With AM05, we obtain for tetragonal Ag2Y (I4/mmm, #139) (+0.75% shear strain between [110] and [001]) a theoretical band gap of 0.0 eV.

With PBE0, we obtain for cubic rubidium tin bromide (Pm-3m, #221) (+0.5% biaxial strain in the (111) plane) a theoretical band gap of 2.1 eV.

Calculations on trigonal ordered Sn0.25Ge0.625Si0.125 (P3m1, #156) (+1.12% shear strain between [11-20] and [1-100]) with DFT-PBE yield a theoretical band gap of 0.0 eV.

Calculations on tetragonal SnTiBa2O6 (P4/mmm, #123) (on the lattice of Sr2TiSnO6) with DFT-PBE yield a theoretical band gap of 1.9 eV.

Calculations on rhombohedral ordered Rb0.5Na0.5O4I (R3m, #160) with r²SCAN+rVV10 yield a theoretical band gap of 3.0 eV.

Calculations on tetragonal MgSnO2 (P4mm, #99) (at 8 GPa) with DFT-r2SCAN yield a theoretical band gap of 0.9 eV.

With DFT-PBEsol, we obtain for SrSc2TiO6 (Imm2) a theoretical band gap of 2.8 eV.

Calculations on trigonal ordered AgCl0.25I0.75 (P3m1, #156) (+1% uniaxial strain along [11-20]) with PBE0@PBE yield a theoretical band gap of 2.8 eV.

Calculations on orthorhombic Zn4CuMn3 (Cmmm, #65) with DFT-PBEsol yield a theoretical band gap of 0.0 eV.

Calculations on hexagonal tungsten triselenide (P6/mmm, #191) (at 8 GPa) with DFT-r2SCAN yield a theoretical band gap of 0.0 eV.

Calculations on hexagonal AlSc5N6 (P-6m2, #187) with LDA (VWN) yield a theoretical band gap of 0.7 eV.

Calculations on tetragonal BeLiP (P4/nmm, #129) with PBE+D3(BJ) yield a theoretical band gap of 1.1 eV.

With DFT-PBE, we obtain for monoclinic ordered Ge1.5Si1.5N4 (Cc, #9) (+1.5% shear strain between [010] and [001]) a theoretical band gap of 3.5 eV.

With GW (G0W0@PBE), we obtain for orthorhombic Al3P2As (Pmn2_1, #31) a theoretical band gap of 2.0 eV.

With r²SCAN+D3(BJ), we obtain for tetragonal GaIn2PAs2 (I-4m2, #119) a theoretical band gap of 0.3 eV.

With DFT-HSE06, we obtain for tetragonal ordered HgTe0.5S0.5 (P-4m2, #115) (on the lattice of Cd2TeS) a theoretical band gap of 0.0 eV.